DFT results

rev-vdW-DF2 with spin-orbit coupling run on a 6-layer stack of BN in Ab Bc Ca Bc Ca Bc stacking, sites lettered from the bottom, anions in capitals (remark: not checked against measurements) finished: CBM weight on layer 5 from the bottom = 12 %, CBM weight on layer 6 from the bottom = 1 %